Simulation summary

Calculations on Ga25Na9N25 (P3m1) (wavelength: 1064, thickness: 10) with GGA-PBEsol yield a difference in %R between polarizations (λ = 1064 nm) of 37 points, a ⟨σ_abs⟩/V over the 400–700 nm band for a small sphere in H₂O of 6.6 μm² per μm³, a ⟨σ_abs⟩/V over the 700–1350 nm band for a small sphere in H₂O of 29.7 μm² per μm³ and an imaginary part of the interband dielectric function averaged over 800–2500 nm of 4.3.